Simulation summary

When Ca3Cu2In9 [Immm, orthorhombic] is calculated with DFT (r2SCAN), the spectral width of the indefinite-permittivity range is 0.00 eV and the mean interband ε″ (800–2500 nm) is 47.

We ran DFT (r2SCAN) on Mg5Rh6Sb [Immm, orthorhombic] and found that its spectral width of the indefinite-permittivity range is 0.00 eV and its mean interband ε″ (800–2500 nm) is 25.

When MgNi2Ge [Cmcm, orthorhombic] is calculated with DFT (r2SCAN), the spectral width of the indefinite-permittivity range is 0.00 eV and the mean interband ε″ (800–2500 nm) is 32.

When Sc2Ni3Si [R-3m, rhombohedral] is calculated with DFT (r2SCAN), the spectral width of the indefinite-permittivity range is 0.00 eV and the mean interband ε″ (800–2500 nm) is 40.

We ran DFT (r2SCAN) on Cu7Ge3 [C2/m, monoclinic] and found that its spectral width of the indefinite-permittivity range is 0.00 eV and its mean interband ε″ (800–2500 nm) is 46.

We ran DFT (r2SCAN) on Au8In2Bi [P-1, triclinic] and found that its spectral width of the indefinite-permittivity range is 0.00 eV and its mean interband ε″ (800–2500 nm) is 59.

We ran DFT (r2SCAN) on Zn7Ga5 [C2/m, monoclinic] and found that its spectral width of the indefinite-permittivity range is 0.00 eV and its mean interband ε″ (800–2500 nm) is 86.

When Ca2In8Ga [P4/mmm] is calculated with DFT (r2SCAN), the spectral width of the indefinite-permittivity range is 0.00 eV and the mean interband ε″ (800–2500 nm) is 70.

When Zr5Ni4Al [P4/m, tetragonal] is calculated with DFT (r2SCAN), the spectral width of the indefinite-permittivity range is 0.00 eV and the mean interband ε″ (800–2500 nm) is 50.

We ran DFT (r2SCAN) on Ba2Mg3Al [R-3m] and found that its spectral width of the indefinite-permittivity range is 0.00 eV and its mean interband ε″ (800–2500 nm) is 41.

We ran r2SCAN+rVV10 on Au3Sb2Te2 [P-1, triclinic] and found that its spectral width of the indefinite-permittivity range is 0.00 eV and its mean interband ε″ (800–2500 nm) is 33.

We ran DFT (r2SCAN) on Sr2MgIn3 [Fmmm] and found that its spectral width of the indefinite-permittivity range is 0.18 eV and its mean interband ε″ (800–2500 nm) is 32.

When Sc4Ru3Si [P4/mmm] is calculated with DFT (r2SCAN), the spectral width of the indefinite-permittivity range is 0.08 eV and the mean interband ε″ (800–2500 nm) is 19.

We ran DFT (r2SCAN) on BaSrMg2 [Cm, monoclinic] and found that its spectral width of the indefinite-permittivity range is 0.00 eV and its mean interband ε″ (800–2500 nm) is 33.

We ran DFT (r2SCAN) on ScHf3C4 [P2/c, monoclinic] and found that its spectral width of the indefinite-permittivity range is 0.00 eV and its mean interband ε″ (800–2500 nm) is 24.

We ran DFT (r2SCAN) on Ni12Sn3Te [P4/mmm, tetragonal] and found that its spectral width of the indefinite-permittivity range is 0.00 eV and its mean interband ε″ (800–2500 nm) is 55.

We ran DFT (r2SCAN) on BaPd2AgIn4 [R-3m] and found that its spectral width of the indefinite-permittivity range is 0.00 eV and its mean interband ε″ (800–2500 nm) is 27.

When SrAu2GaGe [P4/nmm, tetragonal] is calculated with DFT (r2SCAN), the spectral width of the indefinite-permittivity range is 0.00 eV and the mean interband ε″ (800–2500 nm) is 28.

We ran DFT (r2SCAN) on Ni2PdZn8 [C2/m, monoclinic] and found that its spectral width of the indefinite-permittivity range is 0.00 eV and its mean interband ε″ (800–2500 nm) is 34.

When LiSrMgAu2 [I-4m2, tetragonal] is calculated with DFT (r2SCAN), the spectral width of the indefinite-permittivity range is 0.00 eV and the mean interband ε″ (800–2500 nm) is 34.

We ran DFT (r2SCAN) on Rh3Sb [P63/mmc, hexagonal] and found that its spectral width of the indefinite-permittivity range is 0.00 eV and its mean interband ε″ (800–2500 nm) is 42.

We ran DFT (r2SCAN) on EuYTl2 [P4/mmm] and found that its spectral width of the indefinite-permittivity range is 0.00 eV and its mean interband ε″ (800–2500 nm) is 32.

We ran DFT (r2SCAN) on α-ThSi2-type LaSi2 and found that its spectral width of the indefinite-permittivity range is 0.00 eV and its mean interband ε″ (800–2500 nm) is 30.

We ran DFT (r2SCAN) on Y4S3 [C2/m, monoclinic] and found that its spectral width of the indefinite-permittivity range is 0.00 eV and its mean interband ε″ (800–2500 nm) is 31.